DFT results

CoAl7 (space group Pmmm) by SevenNet-l3i5 (machine-learned potential) (remark: doubtful: it relaxed to a cell whose proportions differ from the given one's by over 8%) → volume 15 Å3/atom
Hf₂TiNbN₄ (space group No. 47), biaxially strained by -2% in the (100) plane by PET-OMat-S (machine-learned potential) → E_strain 13.38 meV/atom, mean in-plane stress (negative in compression) -9.977 GPa
Ga₂AlP₃ (space group No. 9) by GFN1-xTB (tight binding) → energy per atom referenced to the Imm2 atomic arrangement -0.120 meV/atom
TaMo₇ (space group No. 12) by MACE-MPA-0 (machine-learned potential) → bulk modulus B_0 311 GPa